## Ge4 Re25(100) surface (I-43m, cubic)
DFT (r2SCAN) results
work function: 4.7 eV

## As1 Ir1 Li1 P1(10-10) surface (P6_3mc, hexagonal)
DFT (r2SCAN) results
work function: 3.8 eV

## bcc cesium(411) surface
r2SCAN+rVV10 results
work function: 2.0 eV
lab value: Cs (Im-3m): work function = 1.9 eV (approximate value)

## Cu1 Ga3 La2(11-24) surface (P-6m2, hexagonal)
DFT (r2SCAN) results
work function: 3.4 eV

## Ni2 Y1 Zn3(20-21) surface (P6/mmm, hexagonal), NM calculation
DFT-PBEsol results
work function: 3.9 eV

## telluropalladinite (Pd9Te4), (10-1) surface plane
RPBE results
work function: 4.6 eV

## Ca2 Cu2 Ga1(100) surface (Immm, orthorhombic)
DFT (r2SCAN) results
work function: 2.1 eV

## B1 N1 Zr4(20-1) surface (C2/m, monoclinic)
DFT (r2SCAN) results
work function: 3.7 eV

## Zr6ON2 (Pnnm), (120) surface
DFT (r2SCAN) results
work function: 3.8 eV

## D022 TaNi3(112) surface, NM calculation
DFT (r2SCAN) results
work function: 4.9 eV

## CaRh3Zn2 (P6/mmm), (21-32) surface
DFT-PBEsol results
work function: 4.3 eV

## Ba1 In6 Zn1(102) surface (P4/mmm, tetragonal)
DFT (r2SCAN) results
work function: 3.9 eV

## CsCl-type MgPd(221) surface
DFT (r2SCAN) results
work function: 4.0 eV

## B2 Rh5 Sc3(101) surface (P4/mbm, tetragonal)
DFT (r2SCAN) results
work function: 3.5 eV

## Al1 Fe2 Rh3(11-20) surface (P-3m1, trigonal)
DFT (r2SCAN) results
work function: 4.8 eV

## N18 Ta3 W8(100) surface (Amm2, orthorhombic)
DFT (r2SCAN) results
work function: 6.9 eV

## B3 Co1 Ti1(010) surface (Cmcm, orthorhombic), NM calculation
DFT (r2SCAN) results
work function: 5.0 eV

## Au3 Ir1 Pd8 Sb12(10-10) surface (P-31m, trigonal)
DFT (r2SCAN) results
work function: 4.7 eV

## Pt3 Si1(010) surface (Cmcm, orthorhombic)
DFT (r2SCAN) results
work function: 5.5 eV

## Au3 Hf4 Os4 Ti2(001) surface (I4/mmm, tetragonal)
DFT (r2SCAN) results
work function: 4.4 eV

## Ta2FeOsAl2 (P21/m), (021) surface
DFT (r2SCAN) results
work function: 4.4 eV

## Au2 Hf2 Os2 Ti1(001) surface (I4/mmm, tetragonal)
DFT (r2SCAN) results
work function: 4.5 eV

## Al9 Ir2 La1(20-21) surface (P6/mmm, hexagonal)
DFT (r2SCAN) results
work function: 4.3 eV

## Al1 Zr3(30-31) surface (P6_3/mmc, hexagonal)
DFT (r2SCAN) results
work function: 3.6 eV

## Ga2 Ir1 Ni1(111) surface (Fm-3m, cubic), NM calculation
r2SCAN+rVV10 results
work function: 4.6 eV

## C2 La10 N5 O3(31-4) surface (C2/m, monoclinic)
r2SCAN+rVV10 results
work function: 1.7 eV

## Cs1 Pt2 Sc3 Sn1(001) surface (I4/mmm, tetragonal)
DFT (r2SCAN) results
work function: 1.2 eV

## Hf9 Os8 Pd8 Ti3(001) surface (C2/m, monoclinic)
DFT (r2SCAN) results
work function: 4.8 eV

## Ga2 Ge1 Ni2(02-21) surface (P-3m1, trigonal), NM calculation
DFT (r2SCAN) results
work function: 4.5 eV

## Al2 Re1(110) surface (I4/mmm, tetragonal)
DFT (r2SCAN) results
work function: 4.2 eV

## LaNi2Zn3 (P6/mmm), (11-20) surface, no spin
DFT (r2SCAN) results
work function: 3.6 eV

## Bi4 Li1 S7(20-3) surface (C2/m, monoclinic)
r2SCAN+rVV10 results
work function: 6.1 eV